{"formula": "oxygen vacancy near the Al2O3/In0.5Ga0.5As(110) interface", "case": "2.5 Å into the amorphous Al2O3 from interface 2, the lower (110) face of In0.5Ga0.5As against Al2O3, at a site bonded to 3 Al", "xc": "TASK", "remark": "one site in one model; includes a wider rearrangement of the stack; not converged with the cell's size; a lower structure may be missing; the same calculation in HSE06 missed its lab check", "+2/0 CTL relative to the In0.5Ga0.5As VBM [eV]": 0.16}